* MgIr2Si (Fm-3m), (110) surface, 6.3 Å film: DFT-r2SCAN N(E) within ~0.2 eV of E_F 0.523 states/eV per atom
* B2 CoFe: DFT-PBEsol N(E) within ~0.2 eV of E_F 0.783 states/eV per atom, ⟨v_F⟩ 3.744 10⁵ m/s, DOS spin polarization near E_F -59.56 %, highest spin magnetic moment among all atomic sites 2.742 Bohr magnetons [measured: ordered moment 2.8 μB (for Fe, ordered alloy, approximate, neutron diffraction and magnetization)]
* S-phase Al2CuMg, (001) face, t_film = 10.6 Å: DFT-PBEsol N(E) within ~0.2 eV of E_F 0.459 states/eV per atom
* orthorhombic Cu3Ni (Pmmm), (110) face, t_film = 8.3 Å: DFT-r2SCAN (remark: doubtful) N(E) within ~0.2 eV of E_F 0.582 states/eV per atom
* orthorhombic Sn2CuAu (Pnnm), (001) face, t_film = 8.6 Å: PBE+D3 (remark: doubtful) N(E) within ~0.2 eV of E_F 0.352 states/eV per atom
* monoclinic MoW2Si6 (C2/m), (100) face, t_film = 5.9 Å: DFT-PBE N(E) within ~0.2 eV of E_F 0.491 states/eV per atom
* alpha-Nb2C (Pnma), (100) face, t_film = 10.9 Å: DFT-PBEsol N(E) within ~0.2 eV of E_F 0.710 states/eV per atom
* NiAs-type MoN: DFT-PBEsol N(E) within ~0.2 eV of E_F 0.798 states/eV per atom, ⟨v_F⟩ 3.652 10⁵ m/s